According to PET-OMat-S (machine-learned potential), GeZr<sub>2</sub>C<sub>2</sub>Sn (I-4m2) (remark: without LO-TO splitting) has a highest phonon wavenumber at q = 0 (without LO–TO splitting) of 621 cm-1. According to HSE, VAu<sub>2</sub> (Cmcm) (-0.5% equibiaxial strain in (001)) has a calculated band gap of 0.00 eV. According to GGA-PBEsol, CsInBr<sub>3</sub> (R-3) has an electron band mass of 0.23 m_e. According to PET-MAD-S 1.6 (machine-learned potential), PbGe<sub>10</sub>C<sub>3</sub> (Imm2) has a cell volume per atom of 19.2 Å^3/atom. At the r2SCAN+D3(BJ) level, C<sub>3</sub>H<sub>5</sub>NS<sub>2</sub> (P-1) (under 6 GPa pressure) shows a direction-averaged hole mass m<sub>h</sub> (harmonic mean) of 0.905 m_e. At the HSE06+BSE level, cubic double perovskite strontium aluminum niobate (+1.5% equibiaxial strain in (111)) shows an E<sub>b</sub>^exc of the direct-exciton ground state of 0.694 eV and a n(589 nm) with excitonic effects of 2.189. At the HSE level, HfTaV<sub>2</sub>Ge<sub>2</sub> (P4mm) shows a formation energy per atom of -0.65 eV/atom. At the r²SCAN level, hafnium oxysulfide (HfOS) (P2<sub>1</sub>3) (+3% [001] uniaxial strain) (remark: without LO-TO splitting) shows a highest phonon wavenumber at q = 0 (without LO–TO splitting) of 598 cm-1. At the LDA level, HfPt<sub>2</sub>Se<sub>4</sub>Te<sub>2</sub> (Cm) shows a density of states N(E) averaged over approximately E<sub>F</sub> ± 0.2 eV of 0.195 states/eV per atom. According to r2SCAN-L, Ti<sub>5</sub>WCo<sub>4</sub> (P4/mmm) (remark: doubtful: it includes the strain energy of another functional's geometry) has a formation energy per atom of -0.27 eV/atom. At the r2SCAN+rVV10 level, NbFe2 (Fd-3m) (on the lattice of LuFe2) shows a magnetic moment per atom of 1.54 μ_B/atom. At the GGA-PBEsol level, InGa<sub>2</sub>BSb<sub>4</sub> (R3m) shows a cell volume per atom of 27.2 Å^3/atom. At the TM level, Rh3PO7 (R3m) (remark: doubtful: it includes the strain energy of another functional's geometry) shows a formation energy per atom of -0.87 eV/atom. According to PET-OMat-S (machine-learned potential), Sr<sub>2</sub>PtNiO<sub>6</sub> (R-3) (remark: without LO-TO splitting) has a highest phonon wavenumber at q = 0 (without LO–TO splitting) of 649 cm-1. At the rev-vdW-DF2 level, Pt<sub>4</sub>S<sub>6</sub>SeTe (P3m1) shows a density of states N(E) averaged over approximately E<sub>F</sub> ± 0.4 eV of 0.251 states/eV per atom. According to GGA-PBEsol, Zr6WPd (I4/mmm) has an elastic modulus C<sub>33</sub> of 145.5 GPa, an elastic modulus C<sub>44</sub> of 50.04 GPa, a VRH Poisson's ratio of 0.337, an aggregate compressional wave velocity V<sub>P</sub> of 4.522 km s⁻¹, a polycrystalline shear wave velocity of 2.242 km s⁻¹ and a Debye temperature derived from elastic moduli of 275.7 K.